DFT results

According to r2SCAN + Boltzmann transport (3- and 4-phonon and isotope scattering), alpha-GaN (remark: only informally compared with measurements) has a κL (⊥ c, 300 K) of 240 W/(m K) and a κph(300 K) along c of 241 W/(m K). Measurements on it find a thermal conductivity of 225 W/(m K) (wurtzite, along c, low defect density, natural isotopes). According to ωB97X-D3(BJ), gaseous Mo(CO)(N2) (name: carbonyl(dinitrogen)molybdenum) (remark: a ground state's spin is unsure) has a zero-point energy of 0.408 eV, an ω_min (harmonic) of 50 cm^-1 and a highest harmonic frequency ω_max of 2357 cm^-1. At the PBEsol ΔSCF on r2SCAN+rVV10 geometries level, an O atom (bonded to H and O; donating an H bond to O) of intact adsorbed H2O2 on dehydrated amorphous SiO2 surface exposing strained silicon atoms and bearing 1.4 free OH groups per square nanometer (areal coverage of 0.69 per square nanometer) (remark: not checked against measurements; one small patch, and a learned potential made the glass; the surface is metastable, as it has a lower form; less sure, as electrons probably drifted into a level that the hole pulls down) shows an O 1s BE shift (ref. O bound to H and O in H2O2 gas) of -0.98 eV. According to r2SCAN molecular dynamics, the recoil ejection of SiH2 from the surface of bare p(2×2) buckled-dimer (100) surface of silicon modified by adding 10.2 hydrogen atoms per square nanometer (SiH2 with 2 Si-Si bonds to the surface given 6.548 eV of translational energy straight out along the normal, its Si starting 1.27 Å under the highest atom, single run in a 1.18 nm² cell at 0 K) has a restoring force on SiH2 at 8.41 fs of 3.05 eV/Å, a restoring force on SiH2 at 18.07 fs of 3.62 eV/Å, a restoring force on SiH2 at 29.02 fs of 3.28 eV/Å, a restoring force on SiH2 at 45.3 fs of 2.20 eV/Å, a restoring force on SiH2 at 73.9 fs of 0.8 eV/Å and a restoring force on SiH2 at 124.5 fs of 0.14 eV/Å.